Simulation summary

HSE06 on r2SCAN geometries gives an In atom (bonded to 6 O at 2.08 to 2.41 Å) in amorphous InGaZnO_x (In/Ga/Zn molar ratio 1/3/6) (pristine, quenched model 6) (remark: such values missed their lab check, which had only other elements; a learned potential made the glass) a ¹¹⁵In NMR quadrupolar coupling parameter C_Q of -132 MHz. rev-vdW-DF2 predicts that an ordered monolayer of the alkyne C14H26 (Ge-H* + R-C≡CH → Ge-CH=CHR*, R = dodecyl) on Ge(111), with one H on each top Ge atom (4.81 molecules per nm², 2 per cell) (remark: this kind of calculation missed its lab check; such tilts were far too large) has an average cant angle of the tails, measured from the surface normal of 35.5 deg. r2SCAN on HSE06 geometries gives a substitutional Ir impurity at the Zr site in monoclinic ZrO2 [P21/c, monoclinic] (charge +3, spin 2, about C1 symmetry, nucleus: O with 3 Zr at 2.17 to 2.24 Å, 2.92 Å from the atom with the most spin) (remark: in a test radical the isotropic part was over 25% off the all-electron value) a ¹⁷O hyperfine coupling (A_xx + A_yy + A_zz)/3 of -22.2 MHz and a uniaxial hyperfine constant b of the oxygen-17 nucleus (A∥ = a + 2b) of -28.0 MHz. HSE06 on r2SCAN geometries predicts that a Zn atom (bonded to 4 O at 1.97 to 2.06 Å) in amorphous In-Zn mixed oxide with a molar In-to-Zn ratio of 1:5 (pristine, quenched model 6) (remark: such values missed their lab check; a learned potential made the glass) has a ⁶⁷Zn NMR quadrupolar coupling parameter C_Q of 21.2 MHz. DFT-HSE06 gives an O monovacancy complexed with a substitutional N impurity at the O site in rhombohedral perovskite LaAlO3 (lowest-energy configuration for each charge state) (remark: its two charges lie on unlike sites or axes; not checked against measurements) a (+/0) thermodynamic transition level above the valence band edge of 3.74 eV. HSE06 on r2SCAN+rVV10 geometries predicts that polar Pca2₁ HfO2 containing Sc on 12.5% of cation sites together with compensating O-site vacancies on 3.12% of O sites (Hf28Sc4O62 SQS (one configuration), (111) film strained biaxially by +2%, collective polarization reversal with role reversal of polar and spacer layers) (remark: not checked against measurements) has a transition-state energy for polarization switching, relative to the initial polar state of 47.4 meV per formula unit. HSE06 on r2SCAN geometries predicts that a Ga atom (bonded to 4 O; 2.09 Å from the defect) at an O vacancy with one H 3.9 Å away (charge -1; as H on metal; the missing O was bonded to 2 Ga and 1 Zn; the metals nearest to the vacant site are Ga at 1.3 Å, Ga at 2.1 Å, In at 2.1 Å, Ga at 3.3 Å and Ga at 3.4 Å) in amorphous In-Ga-Zn oxide (In:Ga:Zn = 1:2:1) (remark: such values missed their lab check; a learned potential made the glass; metals trap two of the electrons, and in HSE06 such forms are almost never as stable as charge +1) has a ⁷¹Ga quadrupolar coupling constant C_Q of -12.5 MHz. HISS gives a substitutional Ta impurity at the Al site in α-Al2O3 (total spin moment of 2 μB in the 0 charge state and 3 μB in the -1 charge state) (remark: such values missed their lab check) a spectral width of the emission at T = 0 K (h⁺ capture, initial q = -1) of 0.74 eV. rev-vdW-DF2 predicts that an ordered monolayer of the alkyne C6H10 (R-C≡CH → RCC* + ½ H2, R = butyl) on adsorbate-free Pt(111) surface (coverage 5 molecules nm⁻², 1 per surface cell) (remark: this kind of calculation missed its lab check) has a coating thickness t (highest atom of the surface before coating to highest atom of the monolayer, H ignored) of 6.0 Å. DFT-HSE06 predicts that interstitial Ru in cubic BAs [F-43m] (in the lowest form on its migration path) (remark: not checked against measurements) has a triply degenerate eigenvalue of the elastic dipole tensor (q = 0, > 0 for dilatation of the crystal) of 14.2 eV. DFT-HSE06 gives a substitutional Ti impurity at the Mg site in MgAl2O4 spinel (remark: less sure for a partly filled d or f shell; the host's gap may be too narrow; this method missed its lab check) a (2+/+) thermodynamic transition level above the valence band edge of 3.59 eV, a (2+/+) thermodynamic transition level below the conduction band edge of 3.59 eV, a (+/0) thermodynamic transition level above the valence band edge of 5.29 eV and a (+/0) thermodynamic transition level below the conduction band edge of 1.89 eV. PBEsol (partly with r2SCAN force constants) + T-matrix and Boltzmann transport gives a substitutional H impurity at the As site in ZB InAs (charge-neutral defect, H relaxed from the lattice site to an interstitial-like position next to a vacancy) (remark: the same calculation in r2SCAN missed its lab check; from a small supercell, whose images affect the defect strongly; the host's gap nearly or wholly closes in this functional; rough, as a distortion around the defect is nearly unstable) a defect density threshold for 10% suppression of κ_ph at T = 300 K of 3.4e+18 per cm³ and a defect density threshold for 50% suppression of κ_ph at T = 300 K of 5.6e+19 per cm³.